Calculated properties

Task: estimate the DFT (r2SCAN) result for palladium at the coincidence-lattice interface of copper (111) with the titanium-terminated (111) face of TiN (most stable interstitial site, solute density one per 0.66 nm², cells matched 4:3 at the surfaces, in-plane twist 30°, TiN strains -2.4% and -2.4%) (remark: not checked against measurements; an idealized interface, with no sites tried inside the TiN).
Answer: segregation energy from a substitutional site in bulk Cu (negative if bound) 1.21 eV

Task: estimate the DFT-LDA result for HfO2 (polar orthorhombic, Pca2_1) co-doped with Gd on 6.25% and Si on 3.12% of cation sites, with charge-compensating vacancies on 1.56% of the O sublattice (0 GPa, Hf29Gd2SiO63 quasirandom supercell, single configuration, single domain, 1-axis on the long axis, 3-axis on the polarization vector as defined from cubic fluorite) (remark: not checked against measurements).
Answer: piezoelectric constant e33 -0.75 C/m², piezoelectric constant e31 -0.37 C/m², piezoelectric constant e32 -0.86 C/m², piezoelectric constant e15 0.21 C/m² and piezoelectric constant e24 0.87 C/m²

Task: estimate the hybrid DFT (HSE06) result for a Si dangling bond (backed by three O) near the interface of SiO2 on the polar faces of 4H-SiC (4.6 Å into the amorphous SiO2 from interface 1, the Si face, (0001), of 4H-SiC against SiO2) (remark: one site in one model; this method missed its lab check).
Answer: transition level above valence band of 4H-SiC (+1/0) 2.06 eV and transition level above valence band of 4H-SiC (0/-1) 3.11 eV

Task: estimate the rev-vdW-DF2 result for the step in which adsorbed AlH3F and adsorbed RuF4 react to give adsorbed RuHF4 and adsorbed AlH2F on Al-terminated RuAl(100) (remark: the barrier may be too low, as DFT didn't follow the whole path).
Answer: Al-H distance in the transition state (breaking bond) 1.68 Å, H-Ru distance in the transition state (forming bond) 2.13 Å, magnitude of the transition state's imaginary frequency (rigid slab) 97 cm-1, net Bader charge on the adsorbate in the transition state -3.68 e and zero-point correction to the forward barrier -0.05 eV

Q: What does HSE06 on r2SCAN geometries give for an In atom (neighbours O at 2.04, 2.05, 2.11 and 2.14 Å; nearest metal Ga at 3.37 Å; 4.79 Å from the defect) at an O vacancy (charge +1; the missing O was bonded to 3 Ga; nearest metals Ga at 1.9 Å, Ga at 2.2 Å, Ga at 2.2 Å, Ga at 3.3 Å and In at 3.3 Å) in amorphous In-Ga-O with In:Ga = 1:1 (remark: a learned potential made the glass; it may ionize in a larger cell; this form is never the stable one in HSE06)?
A: The net s spin on the atom (in its PAW sphere) is 0.006 electrons, the net p spin on the atom (in its PAW sphere) is 0.002 electrons and the net d spin on the atom (in its PAW sphere) is 0.001 electrons.

Q: What does DFT (r2SCAN) give for O-deficient site (V_O) with 2 F added, close to the a-SiO2/a-InGaZnO4 interface (5.6 Å into the a-SiO2 from interface 1) (remark: one site in one model; not checked against measurements)?
A: The binding energy (positive if bound) relative to 2 separate atoms of interstitial F 3.8 Å into the amorphous SiO2 (Fermi level at mid-gap of amorphous InGaZnO4) is 2.50 eV and the binding energy (positive if bound) relative to 2 separate atoms of interstitial F 3.8 Å into the amorphous SiO2 (Fermi level at the CBM of amorphous InGaZnO4) is 2.50 eV.

Q: What does harmonic transition-state theory on optB88-vdW//rev-vdW-DF2 give for the dissociation of adsorbed AlClI2 into adsorbed AlClI and I on the Al/Sc-terminated Al3Sc(111) surface (remark: the same calculation in rev-vdW-DF2 missed its lab check on barriers)?
A: The log10 of the forward rate constant in s⁻¹ (200 °C) is 11.7, the log10 of the forward rate constant in s⁻¹ (300 °C) is 11.9, the log10 of the forward rate constant in s⁻¹ (400 °C) is 12.0, the log10 of the backward rate constant in s⁻¹ (300 °C, per site at unit coverages) is 10.7 and the log10 of the reaction probability per collision from the gas (300 °C) is 0.0.

Q: What does r2SCAN+rVV10//rev-vdW-DF2 give for Ta(HI)(NH) adsorbed on the nitrogen-terminated (10-11) face of epsilon-phase TaN (remark: the same calculation in rev-vdW-DF2 missed its lab check)?
A: The formation energy (against Ta(s), HI(g), NH3(g) and H2(g)) is -1.54 eV.